We ran vdW-DF2 on MnRh₂Al₄ [P4/mmm] and found that its density of states within about 0.4 eV of the Fermi level is 0.486 states/eV per atom and its largest spin moment on one atom is 2.273 μB.

When Cu₂HfP₂ [P3̄m1] is calculated with PET-OMAD-S (machine-learned potential) (remark: without LO-TO splitting), the highest zone-center phonon is 369 cm⁻¹.